Within r²SCAN, K₃ScB₂O₆ (No. 164) is found to have a density of 2.79 g/cm³, an energy above competing phases of -14 meV/atom and a cohesive energy of 5.67 eV/atom.
Within r2SCAN+rVV10, Hg₃Rb₃Cl₅ (No. 10) is found to have a density of 4.52 g/cm³ and a cohesive energy of 2.41 eV/atom.